First-principles data

compound; system; functional; remark; energy of the segregated solute minus that of the solute on a substitutional site in bulk WSi2 [eV]
Cu_W substitutional defect at the (114) symmetric [1-10]-tilt grain boundary in C11b WSi2; substituting for W 0.1 Å from the boundary plane, one solute atom per 0.82 nm²; DFT-r2SCAN; not checked against measurements; -1.30